- C14H28N2O12Zn [#2]: r2SCAN+rVV10 shifted to the HSE06 gap long-wavelength refractive index 1.65, ε_inf 2.72, optical constant n at 589 nm 1.68, zero-frequency electronic birefringence Δn(0) 0.286, birefringence at 589 nm 0.320, Abbe number V_d 31
- Ca3Ga3SbSi2O14 [#150]: r2SCAN shifted to the HSE06 gap long-wavelength refractive index 1.73, ε_inf 3.01, optical constant n at 589 nm 1.75, zero-frequency electronic birefringence Δn(0) 0.020, birefringence at 589 nm 0.020, Abbe number V_d 56